Simulation summary

Formula; Space group; Case; Functional; Remark; Result
MnAl6Si2; P-62m; (10-10) surface; r2SCAN meta-GGA; on (10−10), next to Al and Si; "r2SCAN activation energy for H₂ dissociation from the gas phase 0.646 eV; dissociative chemisorption energy of H₂ with fragments on neighbouring sites at the r²SCAN level 0.19 eV; ETS(H₂ dissociation, r²SCAN) 0.65 eV"
reidite-type hafnium silicate; -; -; r2SCAN meta-GGA; -; "self-trapping energy of the electron polaron 0.71 eV; electron polaron level depth (E_CBM − ε_pol) 1.63 eV; energy gain from electron self-localization on a metal or metalloid atom 0.71 eV"